trigonal ordered WSe0.5Te1.5 (space group P3m1), (0001) in-plane biaxial strain of +3.6% by rVV10 -> theoretical band gap 0.17 eV
trigonal ordered Si0.0625Ge0.9375 (space group P3m1), (0001) in-plane biaxial strain of +1% by GFN1-xTB (tight binding) -> energy relative to the unstrained cell 2.086 meV/atom, mean in-plane stress, positive in tension 1.354 GPa